Simulation summary

Task: estimate the r2SCAN+U result for triclinic thallium iron technetium oxide TlFeTc$_2$O$_8$ [P$\bar{1}$, triclinic].
Answer: net magnetic moment 0.25 μB per atom